Calculated properties

r2SCAN on HSE06 geometries predicts that the carbon–beryllium complex (C(N)–Be(B)) in h-boron nitride (P6₃/mmc) (at the measured lattice, charge 0, spin 1, about C2v symmetry, nucleus: B with 3 N at 1.44 to 1.45 Å, 3.74 Å from the atom with the most spin, mean of 2 alike) (remark: the ground state is unsure; in a test radical the isotropic part was over 25% off the all-electron value) has a ¹¹B Fermi contact term A_iso of 3.58 MHz and a ¹¹B anisotropic hyperfine constant b (A∥ = a + 2b) of 1.05 MHz. r2SCAN+rVV10 predicts that the etch step HCl(g) → Cl (on 1 Zr) + H (on 1 O), with the surface's Zr-F, Zr-F and Zr-F formed, and F-Zr, Zr-F and Zr-F parted (HCl splitting its H-Cl bond, starting over Zr and O) on fluorinated m-ZrO₂(-111) at 18.0 F/nm² (cell area 1.33 nm²) (remark: the saddle covers only a later part of the step; the surface is metastable, as it has a lower form; charges from the smooth valence density) has a transition-state Bader charge summed over all atoms of the incoming gas of 0.02 e.